Simulation summary

With HSE06 on r2SCAN geometries, we obtain for a Zn atom (bonded to 4 O; 3.03 Å from the defect) at an O vacancy holding one H (charge -1; as H on metal; the missing O was bonded to 1 In, 2 Ga and 1 Zn; nearest metals Ga at 1.8 Å, In at 2.5 Å, Ga at 2.5 Å, Zn at 2.7 Å and Zn at 2.9 Å) in low-density amorphous InGaZnO4 (5.53 g/cm³) (remark: such values missed their lab check; a learned potential made the glass; it may ionize in a larger cell; metals trap two of the electrons, and in HSE06 such forms are almost never as stable as charge +1; includes a lasting rearrangement of the glass) a ⁶⁷Zn NQCC (C_Q) of -23.4 MHz.